Crystal, Space group, Case, Method, Remark, Result
body-centered cubic V, -, r2SCAN-relaxed structure, HSE06 + Boltzmann transport with a constant mean free path, the same calculation in r2SCAN missed its lab check, Hall carrier density at 295 K from the absolute value of the average Hall coefficient 8.94 ×10²² cm⁻³; Hall-effect mobility at 295 K per nm of carrier mean free path 1.95 cm2/V·s
HfRh₃, Pm3̄m, r2SCAN-relaxed structure, r2SCAN + Boltzmann transport with a constant mean free path, this method missed its lab check, Hall carrier density at 295 K from the absolute value of the average Hall coefficient 4.56 ×10²² cm⁻³; Hall-effect mobility at 295 K per nm of carrier mean free path 1.84 cm2/V·s
Lu₅Au₂Te₂, Cmce, "structure optimized with r2SCAN, axes chosen so that a > c > b", HSE06 + Boltzmann transport with a constant mean free path, "the same calculation in r2SCAN missed its lab check; without dispersion, so weakly bound layers or chains may lie too far apart; so anisotropic that a polycrystal's value can lie far from the mean", Hall carrier density at 295 K from the absolute value of the average Hall coefficient 0.582 ×10²² cm⁻³; Hall-effect mobility at 295 K per nm of carrier mean free path 2.76 cm2/V·s
CsCl-type LaZn, Pm-3m, r2SCAN structure, HSE06 + Boltzmann transport with a constant mean free path, the same calculation in r2SCAN missed its lab check; the lattice has imaginary phonons at 295 K in one or more functionals, Hall carrier density at 295 K from the absolute value of the average Hall coefficient 4.68 ×10²² cm⁻³; Hall-effect mobility at 295 K per nm of carrier mean free path 1.06 cm2/V·s
LaRhIn, P6̄2m, r2SCAN-relaxed structure, LAK + Boltzmann transport with a constant mean free path, the same calculation in r2SCAN missed its lab check, Hall carrier density at 295 K from the absolute value of the average Hall coefficient 24.1 ×10²² cm⁻³; Hall-effect mobility at 295 K per nm of carrier mean free path 0.143 cm2/V·s
body-centered cubic Rb, -, r2SCAN-relaxed structure, r2SCAN + spin-orbit coupling + Boltzmann transport with a constant mean free path, the same calculation in r2SCAN missed its lab check, Hall carrier density at 295 K from the absolute value of the average Hall coefficient 1.05 ×10²² cm⁻³; Hall-effect mobility at 295 K per nm of carrier mean free path 2.24 cm2/V·s
IrIn₂, Fddd, "structure optimized with r2SCAN, axes chosen so that c > b > a", r2SCAN + spin-orbit coupling + Boltzmann transport with a constant mean free path, the same calculation in r2SCAN missed its lab check, Hall carrier density at 295 K from the absolute value of the average Hall coefficient 5.96 ×10²² cm⁻³; Hall-effect mobility at 295 K per nm of carrier mean free path 0.663 cm2/V·s
LuZn3, Pnma, "r2SCAN structure, axes b < a < c", r2SCAN + spin-orbit coupling + Boltzmann transport with a constant mean free path, the same calculation in r2SCAN missed its lab check, Hall carrier density at 295 K from the absolute value of the average Hall coefficient 2.18 ×10²² cm⁻³; Hall-effect mobility at 295 K per nm of carrier mean free path 1.73 cm2/V·s
MgZn2-type KAu₂, -, r2SCAN-relaxed structure, HSE06 + Boltzmann transport with a constant mean free path, the same calculation in r2SCAN missed its lab check, Hall carrier density at 295 K from the absolute value of the average Hall coefficient 2.84 ×10²² cm⁻³; Hall-effect mobility at 295 K per nm of carrier mean free path 1.07 cm2/V·s
I, Immm, "structure optimized with r2SCAN, axes chosen so that c > b > a", PBEsol + Boltzmann transport with a constant mean free path, "the same calculation in r2SCAN missed its lab check; without dispersion, so weakly bound layers or chains may lie too far apart; the lattice has imaginary phonons at 295 K in one or more functionals; so anisotropic that a polycrystal's value can lie far from the mean; numerically unsure, as it hardly conducts in one direction", Hall carrier density at 295 K from the absolute value of the average Hall coefficient 0.839 ×10²² cm⁻³
Lu₄B₃C₄, P1̄, "structure optimized with r2SCAN, axes chosen so that c > b > a", PBEsol + Boltzmann transport with a constant mean free path, the same calculation in r2SCAN missed its lab check; the mean Hall coefficient's sign depends on the scattering that is assumed; so anisotropic that a polycrystal's value can lie far from the mean, Hall carrier density at 295 K from the absolute value of the average Hall coefficient 3.84 ×10²² cm⁻³; Hall-effect mobility at 295 K per nm of carrier mean free path 0.686 cm2/V·s
Rh₂Si, Pnma, r2SCAN-optimized geometry with lattice parameters b < a < c, r2SCAN + spin-orbit coupling + Boltzmann transport with a constant mean free path, the same calculation in r2SCAN missed its lab check, Hall carrier density at 295 K from the absolute value of the average Hall coefficient 3.80 ×10²² cm⁻³; Hall-effect mobility at 295 K per nm of carrier mean free path 1.10 cm2/V·s
pyrite-type PtBi₂, Pa3̄, r2SCAN-relaxed structure, r2SCAN + spin-orbit coupling + Boltzmann transport with a constant mean free path, "the same calculation in r2SCAN missed its lab check; without dispersion, so weakly bound layers or chains may lie too far apart; the mean Hall coefficient's sign depends on the scattering that is assumed", Hall carrier density at 295 K from the absolute value of the average Hall coefficient 0.238 ×10²² cm⁻³; Hall-effect mobility at 295 K per nm of carrier mean free path 4.50 cm2/V·s
Y₃Ni₄B₄C₃, I4/mmm, r2SCAN-relaxed structure, PBEsol + Boltzmann transport with a constant mean free path, the same calculation in r2SCAN missed its lab check, Hall carrier density at 295 K from the absolute value of the average Hall coefficient 1.12 ×10²² cm⁻³; Hall-effect mobility at 295 K per nm of carrier mean free path 2.81 cm2/V·s
Mg₅Hg₃, P6₃/mcm, r2SCAN-relaxed structure, r2SCAN + Boltzmann transport with a constant mean free path, this method missed its lab check, Hall carrier density at 295 K from the absolute value of the average Hall coefficient 1.38 ×10²² cm⁻³; Hall-effect mobility at 295 K per nm of carrier mean free path 2.65 cm2/V·s
NbNiB₂, Pnma, r2SCAN-optimized geometry with lattice parameters b < a < c, LAK + Boltzmann transport with a constant mean free path, the same calculation in r2SCAN missed its lab check; so anisotropic that a polycrystal's value can lie far from the mean, Hall carrier density at 295 K from the absolute value of the average Hall coefficient 2.73 ×10²² cm⁻³; Hall-effect mobility at 295 K per nm of carrier mean free path 1.01 cm2/V·s
ZrBi, Cmcm, "structure optimized with r2SCAN, axes chosen so that c > b > a", LAK + Boltzmann transport with a constant mean free path, the same calculation in r2SCAN missed its lab check, Hall carrier density at 295 K from the absolute value of the average Hall coefficient 1.27 ×10²² cm⁻³; Hall-effect mobility at 295 K per nm of carrier mean free path 1.61 cm2/V·s
Ni₅Ga₃Sn₂, Cmcm, "r2SCAN-relaxed structure, a < c < b", r2SCAN + Boltzmann transport with a constant mean free path, this method missed its lab check; so anisotropic that a polycrystal's value can lie far from the mean, Hall carrier density at 295 K from the absolute value of the average Hall coefficient 4.99 ×10²² cm⁻³; Hall-effect mobility at 295 K per nm of carrier mean free path 0.949 cm2/V·s
LuCu2, Imma, "r2SCAN structure, axes a < b < c", PBEsol + Boltzmann transport with a constant mean free path, the same calculation in r2SCAN missed its lab check, Hall carrier density at 295 K from the absolute value of the average Hall coefficient 15.6 ×10²² cm⁻³; Hall-effect mobility at 295 K per nm of carrier mean free path 0.330 cm2/V·s
Pd2Be, I4/mmm, r2SCAN structure, LAK + Boltzmann transport with a constant mean free path, the same calculation in r2SCAN missed its lab check, Hall carrier density at 295 K from the absolute value of the average Hall coefficient 14.0 ×10²² cm⁻³; Hall-effect mobility at 295 K per nm of carrier mean free path 0.483 cm2/V·s
perovskite CaNiH₃, -, r2SCAN-relaxed structure, LAK + Boltzmann transport with a constant mean free path, the same calculation in r2SCAN missed its lab check, Hall carrier density at 295 K from the absolute value of the average Hall coefficient 3.95 ×10²² cm⁻³; Hall-effect mobility at 295 K per nm of carrier mean free path 1.18 cm2/V·s
Ti₂PbC MAX phase, -, r2SCAN-relaxed structure, LAK + Boltzmann transport with a constant mean free path, the same calculation in r2SCAN missed its lab check; so anisotropic that a polycrystal's value can lie far from the mean, Hall carrier density at 295 K from the absolute value of the average Hall coefficient 2.69 ×10²² cm⁻³; Hall-effect mobility at 295 K per nm of carrier mean free path 1.86 cm2/V·s
Y₃Zn₁₁, Immm, "structure optimized with r2SCAN, axes chosen so that c > b > a", HSE06 + Boltzmann transport with a constant mean free path, the same calculation in r2SCAN missed its lab check, Hall carrier density at 295 K from the absolute value of the average Hall coefficient 2.89 ×10²² cm⁻³; Hall-effect mobility at 295 K per nm of carrier mean free path 1.34 cm2/V·s
Y2Pd2In, P4/mbm, r2SCAN structure, r2SCAN + spin-orbit coupling + Boltzmann transport with a constant mean free path, the same calculation in r2SCAN missed its lab check, Hall carrier density at 295 K from the absolute value of the average Hall coefficient 8.75 ×10²² cm⁻³; Hall-effect mobility at 295 K per nm of carrier mean free path 0.365 cm2/V·s